First-principles data

With HSE06, we obtain for a defect pair of titanium at the zirconium position and carbon at the oxygen position (TiZr–CO) in monoclinic ZrO₂ in P2₁/c (charge +1, spin 1/2, on the O site with 3 Zr at a mean 2.09 Å, about C1 symmetry, nucleus: Zr with 7 O at 2.03 to 2.38 Å, 3.16 Å from the atom with the most spin) (remark: not checked against measurements; this charge is never the stable one) a quadrupole coupling eQVzz/h of ⁹¹Zr of -42.3 MHz and a field-gradient asymmetry η of 0.42.